First-principles data

With r2SCAN meta-GGA, we obtain for hexagonal Ga₉Rh₂La (space group P6/mmm) a magnetic polarization J of 0.006 T and a spin polarisation at the Fermi level of 6 %.
With r2SCAN+rVV10, we obtain for Ba2Sr4Bi3F2 (space group I4/mmm) a magnetic polarization J of 0.021 T and a spin polarisation at the Fermi level of 62 %.